Calculated properties

crystal	symmetry	method	remark	result
TbTi4N6	Cmcm	r2SCAN meta-GGA	-	degree of elongation of the equilibrium particle shape 1.31; flatness of the Wulff construction 1.073; ⟨γ⟩_Wulff 1.57 J m-2; formation energy of a 5 nm nanoparticle -1.691 eV/atom
ordered ZnSe0.5S0.5	#115	r²SCAN+rVV10	-	degree of elongation of the equilibrium particle shape 1; flatness of the Wulff construction 1.01; percentage area of the main crystallographic form in the equilibrium habit 67 %; ⟨γ⟩_Wulff 0.609 J m-2; formation energy of a 5 nm nanoparticle -0.786 eV/atom; degree of sphericity of the equilibrium crystal habit 0.91
MgTa2N4	#63	r2SCAN meta-GGA	-	degree of elongation of the equilibrium particle shape 1.06; flatness of the Wulff construction 1.06; percentage area of the main crystallographic form in the equilibrium habit 32 %; ⟨γ⟩_Wulff 1.60 J m-2; formation energy of a 5 nm nanoparticle -1.059 eV/atom; degree of sphericity of the equilibrium crystal habit 0.91
BaScO3	#221	r2SCAN meta-GGA	with most of the surface rearranged	degree of elongation of the equilibrium particle shape 1; flatness of the Wulff construction 1; ⟨γ⟩_Wulff 0.805 J m-2; formation energy of a 5 nm nanoparticle -2.955 eV/atom; degree of sphericity of the equilibrium crystal habit 0.96
Ca6Tl5	#71	r²SCAN+rVV10	-	degree of elongation of the equilibrium particle shape 1.02; flatness of the Wulff construction 1.014; percentage area of the main crystallographic form in the equilibrium habit 38 %; ⟨γ⟩_Wulff 0.73 J m-2; formation energy of a 5 nm nanoparticle -0.302 eV/atom; degree of sphericity of the equilibrium crystal habit 0.94
Ca2GaGeN	#11	r²SCAN+rVV10	-	degree of elongation of the equilibrium particle shape 1.08; flatness of the Wulff construction 1.118; percentage area of the main crystallographic form in the equilibrium habit 25 %; ⟨γ⟩_Wulff 0.94 J m-2; formation energy of a 5 nm nanoparticle -0.723 eV/atom; degree of sphericity of the equilibrium crystal habit 0.91
Co7Ir3	#38	r2SCAN meta-GGA	-	degree of elongation of the equilibrium particle shape 1.02; flatness of the Wulff construction 1; ⟨γ⟩_Wulff 2.317 J m-2; formation energy of a 5 nm nanoparticle 0.276 eV/atom; degree of sphericity of the equilibrium crystal habit 0.94
CsGd2CuS4	#63	r2SCAN meta-GGA	-	degree of elongation of the equilibrium particle shape 1.05; flatness of the Wulff construction 1.06; percentage area of the main crystallographic form in the equilibrium habit 62 %; ⟨γ⟩_Wulff 0.46 J m-2; formation energy of a 5 nm nanoparticle -1.778 eV/atom; degree of sphericity of the equilibrium crystal habit 0.84